Calculated properties

When tetragonal LuZnSn2 (P4/nmm) is calculated with HISS, the volume per atom is 22 Å³/atom.
When monoclinic Ag7Co3 (C2/m) is calculated with GGA-PBEsol, the volume per atom is 15 Å³/atom.
We ran r2SCAN meta-GGA on Ru2Sb3 (R-3c) and found that its volume per atom is 22 Å³/atom.
When MgPt2 (Fd-3m) is calculated with GGA-PBEsol, the volume per atom is 17 Å³/atom.
When tetragonal SrLaRu2Ge2 (P4mm) is calculated with HSE06 hybrid DFT, the volume per atom is 23 Å³/atom.
When rhombohedral Fe4NiGa2 (R-3m) (under biaxial strain of -0.75% in the (0001) plane) is calculated with PET-OMat-S (machine-learned potential), the volume per atom is 12 Å³/atom.
When rhombohedral CdGaBiSe (R3m) is calculated with PET-OMat-S (machine-learned potential), the volume per atom is 32 Å³/atom.
When rhombohedral Fr4HgP2 (R-3m) is calculated with HSE06 hybrid DFT, the volume per atom is 48 Å³/atom.
We ran r2SCAN meta-GGA on monoclinic Si7C (Pm) (under biaxial strain of +2% in the (100) plane) and found that its volume per atom is 18 Å³/atom.
We ran PET-OMat-S (machine-learned potential) on orthorhombic Ru3CuZn4 (Cmcm) and found that its volume per atom is 14 Å³/atom.
We ran r2SCAN meta-GGA on monoclinic Na4Au2I5Cl (C2/m) and found that its volume per atom is 31 Å³/atom.
When tetragonal Ti5Zn2Al (I4/mmm) is calculated with GGA-PBEsol, the volume per atom is 15 Å³/atom.